The (010) face of ordered Sc$_{0.6}$In$_{0.4}$N in No. 71 (6.9 Å film) was studied in GGA-PBE, where its CBM depth below vacuum equals 2.8 eV.
Within GGA-PBEsol, the (11$\bar{2}$0) face of lead tin selenide (Pb$_{4}$SnSe$_{5}$) in No. 166 (4.3 Å film) is found to have a CBM depth below vacuum of 3.3 eV.
Within GGA-PBEsol, a (10-10) film of Nb2C (about 8 Å thick, with V for the outermost Nb) is found to have a near-Fermi-level density of states (DOS, window half-width ≈ 0.2 eV) of 0.820 states/eV per atom, a spin polarization P close to the Fermi level of 14.68 % and a maximum spin magnetic moment on a single atom of 1.075 μ_B.
Within GGA-PBE, tantalum niobium nitride (TaNb$_{2}$N$_{3}$) in No. 189 is found to have a formation energy of -1.1 eV per atom.
Within HSE06@PBE, a V$_{Br}$[0] center (next to 1 Sb) in Cs$_{3}$BiSbBr$_{9}$ in No. 156 (28-atom cell) is found to have a calculated E$_{LUMO}$ − E$_{HOMO}$ of 1.270 eV, a total magnetic moment per cell of 1 μ_B and a maximum spin magnetic moment on a single atom of 0.297 μ_B.
Within GGA-PBE, the (0001) face of α-scandium (10.3 Å film) is found to have a γ$_{surf}$ of 1.3 J m⁻².
Within GGA-PBEsol, the (11$\bar{2}$0) face of MgHg$_{2}$S$_{2}$Se in No. 156 (6.3 Å film) is found to have a valence band maximum below the vacuum level of 5.6 eV.
GaAlPSb in R3m was studied in LDA, where its hole effective mass m$_{h}$* harmonically averaged over directions equals 0.123 m0.